First-principles data

At the DFT (LDA) level, Vac_Se[0] in RbFeSe2 in #15 (32-atom cell, chemical potentials of the pure elements) (remark: doubtful: it includes the strain energy of another functional's geometry) shows a defect formation energy of 2.29 eV.

At the N12 level, Vac_Al[0] in BaMgZn2Al2 in #164 (calculated in a cell of 24 atoms) shows an average DOS within approximately ±0.4 eV of the Fermi level of 0.486 states/eV per atom.

According to r2SCAN+D3(BJ), ordered SbGaS0.5Se2.5 in #8 has a cell volume per atom of 24.3 Å³/atom.

At the AM05 level, TiGeN2O(010) surface in #9 (thickness t = 12.0 Å) shows a CBM depth below vacuum of 3.04 eV.

According to DFT-HSE06, the (100) surface of RbAuSeS2 in C2/c (12.1 Å film) (remark: doubtful: the cells may differ in a second way, such as a distortion that only some of them made, so their differences needn't come from the stated change) has a computed band gap Eg of 2.63 eV.

At the PET-MAD-S 1.6 (machine-learned potential) level, In7AlP4As4 in Pm shows an E_form of -0.40 eV atom⁻¹.

At the DFT-r2SCAN level, TiTa8(100) surface in #139 (thickness t = 9.8 Å) shows an average DOS within approximately ±0.2 eV of the Fermi level of 0.849 states/eV per atom.

According to DFT-PBEsol, FeCoPt2(010) surface in #8 (thickness t = 4.0 Å) has a vacuum work function of 4.90 eV.

According to DFT-HSE06, Sb substituting for Te in Sn3Te2S2 in P-1 (1 in 10) (remark: doubtful: it includes the strain energy of another functional's geometry) has an energy of substitution of 0.70 eV.

According to DFT-PBEsol, Ni_Co (site 3 of 3) in Fe2Co3Pd in #156 (16.7% Ni-doped) has an average DOS within approximately ±0.4 eV of the Fermi level of 1.204 states/eV per atom, a DOS spin polarization near EF of -40.48 %, a total spin moment per cell of 19.29 μB and a maximum local spin moment of 2.595 μB.

According to DFT-HSE06, RbNaMgO2(001) surface in #15 (thickness t = 6.9 Å) has a computed band gap Eg of 2.79 eV.

According to DFT-PBEsol, Na3CrO4(100) surface in #121 (thickness t = 12.5 Å) has an average DOS within approximately ±0.2 eV of the Fermi level of 0.580 states/eV per atom, a DOS spin polarization near EF of 99.14 % and a maximum local spin moment of 1.060 μB.